| compound | symmetry | system | functional | softest optical mode frequency at q = 0 (negative if unstable) [cm⁻¹] |
|---|---|---|---|---|
| zinc silicon nitride (ZnSiN2) | P-6m2, No. 187 | - | PBE | -479.1 |
| ScLiS2 | R-3m, No. 166 | (0001)-plane biaxial strain: -3% | PET-OMAD-S+D3(BJ) (machine-learned potential) | 223.6 |
| CdCaCl4 | - | nanosheet, uniaxial ΔL/L_0 = +3% along the in-plane direction orthogonal to a shortest lattice vector | PBE | 54.96 |
| InTaScC | P-6m2, No. 187 | - | PET-OMat-S (machine-learned potential) | 51.57 |